Calculated properties

Crystal	Case	Theory	Remark	BE(F 1s) relative to E_vac of the surface prior to adsorption (single-line experimental calibration) [eV]
clean m-HfO2(001)	F atom (bonded to W, and to Hf of the surface; F-W 1.96 Å, F-surface Hf 2.36 Å) of intact adsorbed WF6, coverage 0.95 × 10¹⁴ cm⁻²	HSE06 ΔSCF on r²SCAN+rVV10 geometries	its lab check passed, but had no case like this; the surface is metastable, as it has a lower form; at best metastable, as a reacted form is lower; a bond of the surface opens	691.73